Computed values

formula & case & functional & remark & result \\
\hline
dangling bond of O3≡Si• type near the SiO2/Si0.5Ge0.5(001) interface (Si0.5Ge0.5 strained to Si) & 3.6 Å into the amorphous SiO2 from interface 2, total charge 0, reaction: Si-H + HF → Si-F + H2 & HSE06 & one path at one site in one model; the reactants have a lower arrangement; not checked against measurements & E_rel of the initial state (ref. charge-neutral passivated site alone and free HF) 0.23 eV \\
SiO2 on biaxially strained Si0.75Ge0.25(110) (in-plane lattice constant of Si) & Si dangling bond (backed by three Si, a centre of the Pb family) near the interface, 0.9 Å into the Si0.75Ge0.25 from interface 1, total charge 0, reaction: Si-H + HF → Si-F + H2 & HSE06 & one path at one site in one model; not checked against measurements & E_rel of the initial state (ref. charge-neutral passivated site alone and free HF) -0.09 eV; relative energy of the transition structure (zero: neutral passivated defect alone + gaseous HF) 1.61 eV; final-state energy relative to the isolated neutral passivated site and gas-phase HF -0.65 eV; reaction energy from isolated reactants to isolated products -0.76 eV \\